Computed values

Calculations on 1L-MoTeS/1L-GaS with r²SCAN+rVV10 yield an interlayer binding energy per unit area of 15.11 meV/Å^2, an interlayer distance of 3.421 Å and a potential step due to the interface dipole of 0.096 eV.